First-principles data

rock-salt BaTe [Fm-3m], +0.75% uniaxial strain along [001]; PET-MAD-S 1.6 (machine-learned potential); E_strain: 0.533 meV atom⁻¹; longitudinal stress in uniaxial tension (+) or compression (−): 0.504 GPa
HfMoCO [P3m1]; PBEsol; volume: 11 Å³/atom
CaSn2Sb2 [P-3m1], on the lattice of CaZn2Sb2; LDA; density of states N(E) averaged over approximately EF ± 0.2 eV: 0.463 states/eV per atom
TaCo2Ag [P4/mmm]; r2SCAN (remark: doubtful); density of states N(E) averaged over approximately EF ± 0.2 eV: 0.159 states/eV per atom